When a H interstitial adjacent to a La-on-Ca substitution in fluorite CaF2 (charge 0, C4v symmetry, local vibrational mode: the 2nd highest of 2, 2-fold degenerate) is calculated with r2SCAN meta-GGA, the kinetic energy distribution (KED) fraction for the H atom in the defect is 0.95.
We ran TASK on near-interface C_O plus H in an a-Al2O3/a-In3GaZn2O8 stack (2.3 Å from interface 1 on the amorphous In3GaZn2O8 side) (remark: one site in one model; one charge is only metastable; the passivant doesn't stay bonded at the defect; includes a wider rearrangement of the stack; an unsure charge correction; its depth differs with its charge; the same calculation in HSE06 missed its lab check) and found that its thermodynamic charge-state transition energy (+5/+4) measured from the valence band top of amorphous In3GaZn2O8 is 3.31 eV.
We ran HSE06 ΔSCF on r2SCAN+rVV10 geometries on a C atom (in C12H15Ru; bonded to H and 2 C; one of 3 alike) of reacted (benzene)(1,3-cyclohexadiene)ruthenium (turned into C12H15Ru (with H from the slab, on Si)) on Si0.5Ge0.5(100)(2×1) surface with one hydrogen atom bonded to each end of every dimer (adsorbed at a surface density of 0.82 × 10¹⁴ per cm²) (remark: not checked against measurements; one random arrangement of the alloy; other products may be lower; less sure, as electrons probably drifted into a level that the hole pulls down) and found that its core-level C 1s binding-energy shift (relative to C bonded to H, 2 C and Ru in gaseous Ru(C6H6)(chd), a mean over 6 such atoms) is -0.85 eV.
We ran transition-state theory with Eckart tunneling on ωB97M-V//ωB97X-D3(BJ) on the gas-phase abstraction Ru(Me-amd)2(CO)2 + OH → Ru(CH3NC(CH2)NCH3)(Me-amd)(CO)2 + H2O (Me-amd: N,N'-dimethylacetamidinate) (remark: not checked against measurements) and found that its log10 of the ratio of reaction rate to collision rate at 100 °C in the high-pressure limit is -4.4, its log10 of the ratio of reaction rate to collision rate at 200 °C in the high-pressure limit is -4.4, its log10 of the ratio of reaction rate to collision rate at 300 °C in the high-pressure limit is -4.3 and its log10 of the ratio of reaction rate to collision rate at 400 °C in the high-pressure limit is -4.2.
We ran DFT (PBEsol) on off-center N on Pt's site in PtAl2 in Fm-3m, cubic (remark: not checked against measurements; a lower pair with a displaced host atom isn't counted) and found that its defect formation energy relative to the lowest-energy N site at the Pt-rich limit where a native defect becomes spontaneous is 0.30 eV.
When the gas-phase ligand exchange Co(CH2CHCH2)(CO)3 + SiH(CH3)3 → CoH(CO)3 + Si(CH2CHCH2)(CH3)3 is calculated with ωB97X-D3(BJ), the interatomic distance R(Co-H) of the newly created bond in the first product is 1.50 angstrom, the Mayer bond order (MBO) of the newly formed Co–H bond in the first product is 0.70, the first product's Hirshfeld charge on cobalt is -0.07 e, the r(Si–C) for the bond formed in the second product is 1.89 angstrom, the Mayer bond index for the Si-C bond formed in the second product is 1.03 and the q_Hirshfeld(Si) in product 2 is 0.39 e.
We ran r2SCAN meta-GGA on a Ga atom (bonded to 4 O; 2.97 Å from the defect) at interstitial H (charge -1; as a hydroxyl; nearest metals Ga at 2.5 Å, Zn at 2.7 Å, In at 2.7 Å, Ga at 3.0 Å and In at 3.0 Å) in a-InGaZnO (In:Ga:Zn = 1:4:1) (remark: not checked against measurements; a learned potential made the glass; it may ionize in a larger cell; metals trap two of the electrons, and in HSE06 such forms are almost never as stable as charge +1; includes a lasting rearrangement of the glass; without the cell's charged background, about 0.2 eV higher per unit of positive charge; with the core hole its sign may differ) and found that its initial-state chemical shift of the Ga 1s binding energy from its mean in the defect-free film is 0.09 eV and its initial-state Ga 1s core-level binding energy shift relative to the same atom in the defect-free structure is -0.14 eV.
When vacancy-mediated Zn diffusion in RhSi in Pnma, orthorhombic (substitutional on the Si site, paired with a Si vacancy, b < a < c setting, chemical potentials limited by the elemental phases or spontaneous vacancy formation, competing compounds neglected) is calculated with r2SCAN meta-GGA (remark: this method missed its lab check; diffusion in real samples may be far faster), the E_a for diffusion, equilibrium c_v, Rh-rich is 1.99 eV and the E_a for diffusion, equilibrium c_v, Si-rich is 3.68 eV.
When a Zn atom (bonded to 4 O; to 5 O without the defect; 2.30 Å from the defect) at an O vacancy (charge +2; the missing O was bonded to 1 In, 1 Ga and 2 Zn; nearest metals Ga at 1.9 Å, Zn at 2.3 Å, Zn at 2.3 Å, In at 2.8 Å and Zn at 3.4 Å) in a-InGaZnO (In:Ga:Zn = 1:3:2) is calculated with HSE06 on r2SCAN geometries (remark: such values missed their lab check; a learned potential made the glass; the sign means little, as η is near 1), the ⁶⁷Zn quadrupolar coupling constant C_Q is -26.2 MHz.
When vacancy-mediated Mn diffusion in NbN in P-6m2, hexagonal (on the Nb sublattice, in a pair with one Nb vacancy) is calculated with r2SCAN meta-GGA (remark: not checked against measurements), the solute–vacancy binding enthalpy at 0 K (positive when the pair is bound) is 0.22 eV.
When an O atom (neighbours In at 2.04 Å (which has 5 O), In at 2.08 Å (5 O), In at 2.11 Å (5 O); 2.85 Å from the defect) at an O vacancy with one H 3.6 Å away (charge -1; as H on metal; the missing O was bonded to 2 In and 1 Zn; the metals nearest to the vacant site are In at 1.6 Å, In at 2.1 Å, In at 2.2 Å, Zn at 2.6 Å and Zn at 3.1 Å) in a-InGaZnO (In:Ga:Zn = 3:1:1) is calculated with r2SCAN ΔSCF (remark: not checked against measurements; a learned potential made the glass; it may ionize in a larger cell; metals trap two of the electrons, and in HSE06 such forms are almost never as stable as charge +1; without the cell's charged background, about 0.2 eV higher per unit of positive charge), the ΔE_B(O 1s) with respect to the pristine-film O average is -0.23 eV.
When an O atom (bonded to 4 Zn; to 3 Zn without the defect; 2.79 Å from the defect) at interstitial H (charge -1; as H on metal; nearest metals Zn at 1.6 Å, Zn at 1.7 Å, Ga at 3.3 Å, Zn at 3.4 Å and Zn at 3.5 Å) in amorphous Ga-Zn oxide (Ga:Zn = 1:5) is calculated with r2SCAN meta-GGA (remark: not checked against measurements; a learned potential made the glass; usually not the lowest form at this charge; includes a lasting rearrangement of the glass; without the cell's charged background, about 0.2 eV higher per unit of positive charge; with the core hole its sign may differ), the initial-state chemical shift of the O 1s binding energy from its mean in the defect-free film is 0.23 eV and the initial-state O 1s core-level binding energy shift relative to the same atom in the defect-free structure is 0.53 eV.
We ran rev-vdW-DF2 on the reaction Ti(C6H6)2(g) → TiC(s) + 8 C(s) + 3 CH4(g) (remark: this method missed its lab check, putting depositions too far uphill) and found that its ΔE_rxn (electronic) is -5.61 eV, its free energy of reaction, ΔG_r, at 200 °C and a partial pressure of 1 bar for each gas is -6.75 eV, its free energy of reaction, ΔG_r, at 300 °C and a partial pressure of 1 bar for each gas is -6.97 eV and its free energy of reaction, ΔG_r, at 400 °C and a partial pressure of 1 bar for each gas is -7.17 eV.
We ran DD-PBE0 on HSE06 geometries on substitutional Se adjacent to substitutional Se in Si (charge +1, spin 1/2, about D3d symmetry, nucleus: Si with 4 Si at 2.35 to 2.36 Å, 3.86 Å from the atom with the most spin, mean of 6 alike) (remark: probably depends on the cell's size; sensitive to the k-mesh) and found that its Voronoi spin population of the atom is 0.006 electrons.
When monoclinic (P21/c) Hf0.25Zr0.75O2 with Ga on 6.25% of the cation sites and compensating vacancies on 1.56% of the O sites (stress-free, one quasi-random Zr23Hf7Ga2O63 cell) is calculated with r2SCAN+rVV10 (remark: not checked against measurements), the ΔE vs. Pca2_1 is -31.5 meV per formula unit.
We ran HISS on F on O's site in amorphous In-Ga-Zn oxide (In:Ga:Zn = 2:1:3) (at an O site originally bonded to In at 2.10 Å, In at 2.10 Å, Zn at 2.17 Å, In at 2.26 Å) (remark: a learned potential made the glass; not checked against measurements; one site in one model) and found that its Fermi level, counted upwards from the conduction band minimum, at which the ion takes two electrons and parts into a neutral O vacancy and a distant ion (charge +1) is 0.88 eV.